Q: What does transition-state theory on rev-vdW-DF2//r2SCAN+rVV10 give for the reaction [C6H6N]* + ZrCl4 → Cl* + [C6H6N]ZrCl3 at a full inhibitor layer of aniline (bound by aniline + OH* → C6H6N* + H2O; 4.2 per nm²) on amorphous HfO2 surface with an OH density of 6.7 nm⁻² (at a gas pressure of 10 Pa, in a 1.19 nm² simulation cell) (remark: not checked against measurements; one patch of a glass that a learned potential made; with estimated vibrations)?
A: The log10 of the net rate per site in s⁻¹, ignoring competing reactions (150 °C) is -11.3, the log10 of the net rate per site in s⁻¹, ignoring competing reactions (250 °C) is -9.3 and the log10 of the net rate per site in s⁻¹, ignoring competing reactions (350 °C) is -7.9.